First-principles data

[CHGNet 0.3.0 (machine-learned potential)] monoclinic GdSbO4 (#13): G_VRH = 46.92 GPa, Hill-averaged Young's modulus = 125.3 GPa, Poisson's ratio from the Hill-averaged bulk and shear moduli = 0.336, aggregate compressional wave velocity VP = 5.237 km s⁻¹, polycrystalline transverse sound velocity = 2.606 km s⁻¹, θD^el = 363.5 K
[SevenNet-l3i5 (machine-learned potential)] Ta2Ru3Al (P4/mmm): G_VRH = 30.74 GPa, Hill-averaged Young's modulus = 88.62 GPa, c11 = 267.8 GPa, c12 = 228.2 GPa, c13 = 237.4 GPa, c33 = 382.9 GPa